Simulation summary

- sapphire (alumina), interstitial hydrogen atom neighboring magnesium incorporated on the aluminum sublattice (H_i–Mg_Al), M_tot = 0 μ_B at q = 0, M_tot = 1 μ_B at q = -1, metastable state at q = 0: HSE06 (remark: one charge is never the lowest (negative U); one vibration describes it poorly; such values missed their lab check) Huang Rhys factor (charge 0, from the geometry of charge -1) 28, effective phonon energy (charge 0, along the 0/-1 configuration coordinate) 156 meV, effective phonon energy (charge -1, along the 0/-1 configuration coordinate) 70 meV